{"formula": "MoPt", "sg": "P4/mmm", "case": "on the lattice of CoPt", "xc": "r²SCAN", "remark": "without LO-TO splitting", "highest optical phonon frequency at Γ [cm⁻¹]": 257}